First-principles data

PBEsol, with HSE06's band energies predicts that wurtzite AlAs (space group #186) (carriers: holes) has an acoustic phonons' share of the holes' resistance, to the nearest 5% of 10 % and a holes' density-of-states mass on HSE06's bands of 0.55 mₑ. PBEsol, with HSE06's band energies predicts that ordered Mg₀.₂₅Zn₀.₇₅Se (space group #121) (carriers: holes) has an acoustic phonons' share of the holes' resistance, to the nearest 5% of 10 % and a holes' density-of-states mass on HSE06's bands of 1.16 mₑ. PBEsol, with HSE06's band energies predicts that 2H-SiC has an acoustic phonons' share of the holes' resistance, to the nearest 5% of 50 %, a momentum relaxation time of holes of 94 fs, a hole mobility along c, where the crystal is tetragonal, trigonal or hexagonal of 120 cm²/(V s), a hole mobility from full matrix elements, along the best axis of 150 cm²/(V s), a size of the Seebeck coefficient with 10¹⁸ holes per cm³, by that model of 520 μV/K and a holes' density-of-states mass on HSE06's bands of 1.66 mₑ. PBEsol, with HSE06's band energies predicts that thulium silver telluride (TmAgTe₂) (space group #156) (carriers: holes) has an acoustic phonons' share of the holes' resistance, to the nearest 5% of 5 % and a holes' density-of-states mass on HSE06's bands of 0.81 mₑ. PBEsol, with HSE06's band energies predicts that MoWSe₃S (space group #156) (carriers: holes) has an acoustic phonons' share of the holes' resistance, to the nearest 5% of 40 % and a holes' density-of-states mass on HSE06's bands of 0.79 mₑ. PBEsol, with HSE06's band energies gives chalcopyrite AlCuTe₂ (carriers: holes) an acoustic phonons' share of the holes' resistance, to the nearest 5% of 5 % and a holes' density-of-states mass on HSE06's bands of 0.52 mₑ. PBEsol, with HSE06's band energies predicts that WS2 (space group P63/mmc) (carriers: holes) has an acoustic phonons' share of the holes' resistance, to the nearest 5% of 70 % and a holes' density-of-states mass on HSE06's bands of 0.54 mₑ. PBEsol, with HSE06's band energies predicts that chalcopyrite CuBTe₂ (carriers: holes) has an acoustic phonons' share of the holes' resistance, to the nearest 5% of 20 % and a holes' density-of-states mass on HSE06's bands of 0.38 mₑ. PBEsol, with HSE06's band energies gives SiP (space group #84) (carriers: holes) an acoustic phonons' share of the holes' resistance, to the nearest 5% of 5 % and a holes' density-of-states mass on HSE06's bands of 1.39 mₑ. PBEsol, with HSE06's band energies predicts that 1T-PtS₂ has an acoustic phonons' share of the holes' resistance, to the nearest 5% of 55 %, a momentum relaxation time of holes of 98 fs, a hole mobility along c, where the crystal is tetragonal, trigonal or hexagonal of 230 cm²/(V s), a hole mobility from full matrix elements, along the best axis of 300 cm²/(V s), a size of the Seebeck coefficient with 10¹⁸ holes per cm³, by that model of 390 μV/K and a holes' density-of-states mass on HSE06's bands of 0.65 mₑ. PBEsol, with HSE06's band energies predicts that alpha-GeS has an acoustic phonons' share of the holes' resistance, to the nearest 5% of 40 %, a momentum relaxation time of holes of 9 fs, a hole mobility from full matrix elements, along the best axis of 26 cm²/(V s), a size of the Seebeck coefficient with 10¹⁸ holes per cm³, by that model of 470 μV/K, a holes' density-of-states mass on HSE06's bands of 1.16 mₑ and a weighted hole mobility, the mobility times the density-of-states mass to the power 3/2 of 20 cm²/(V s). PBEsol, with HSE06's band energies gives ordered In₀.₅Al₀.₅Te (space group #186) (carriers: holes) an acoustic phonons' share of the holes' resistance, to the nearest 5% of 15 % and a holes' density-of-states mass on HSE06's bands of 0.47 mₑ.